Q: What does r²SCAN+rVV10 give for TaWS3Te (P3m1) (remark: doubtful)?
A: The average DOS within approximately ±0.4 eV of the Fermi level is 0.372 states/eV per atom.

Q: What does MACE-MPA-0 (machine-learned potential) give for CaFeCoAs2 (I-4m2) (remark: doubtful: it relaxed to a cell whose proportions differ from the given one's by over 8%)?
A: The C44 is 42.01 GPa, the VRH Poisson's ratio is 0.258, the longitudinal sound speed in the polycrystalline material is 4.739 km/s, the transverse acoustic velocity v_T in polycrystalline form is 2.706 km/s and the θ_D^el is 353.5 K.

Task: estimate the PBE result for a (101)-oriented WPt surface (P4/mmm) (11.4 Å film).
Answer: average distance from each atom to its closest neighbor 2.708 Å, slab thickness between the outermost nuclei 9.104 Å and shortest interatomic contact 2.675 Å

Task: estimate the LDA result for a (001)-oriented yttrium chromite surface (Pnma) (10.4 Å film) (remark: not the ground state).
Answer: ionization potential (IP) 4.21 eV

Q: What does PBE give for a 2D sheet of ordered W0.5Mo0.5O3 (Pmn21) (2 layers)?
A: The electron affinity is 7.49 eV.

Task: estimate the PBE+D2 result for rock-salt scandium nitride.
Answer: average DOS within approximately ±0.2 eV of the Fermi level 0.022 states/eV per atom

Q: What does PBEsol give for a (010)-oriented ordered Ga0.5Al0.5As surface (Cm) (8.0 Å film)?
A: The surface energy γ is 0.74 J/m^2.

When PbS (Fm-3m) is measured, the band gap is 0.42 eV (300 K).
Q: What does PBE give for B1 lead sulfide?
A: The calculated E_gap is 0.29 eV.